DFT results

rev-vdW-DF2 gives AlH(CH3) adsorbed on Al-terminated θ-CuAl2(001) precovered with 2.2 hfac per nm² (1.83 nm² cell, hfac: hexafluoroacetylacetonate) (remark: the layer rearranges into a lower form than its reference; the search may have missed a lower arrangement of the layer) a shortest Al_ads–Al_surf distance of 2.62 Å, a minimum adsorbate–surface H–Al distance of 1.71 Å, a length of the Al–C bond in the adsorbed state of 1.96 Å, a length of the C–H bond in the adsorbed state of 1.10 Å and a length of the Al–H bond in the adsorbed state of 1.75 Å.

rev-vdW-DF2 predicts that surface-bound Al(CH₃CH(CH₂)CH₃)Br on the aluminum/scandium-terminated (111) facet of Al₃Sc has a shortest Al_ads–Al_surf distance of 2.63 Å, a minimum adsorbate–surface Al–Sc distance of 3.03 Å, a minimum adsorbate–surface Br–Sc distance of 2.77 Å, a length of the Al–Br bond in the adsorbed state of 2.48 Å, a length of the Al–C bond in the adsorbed state of 1.99 Å and a longest C-C bond length in the adsorbate of 1.54 Å.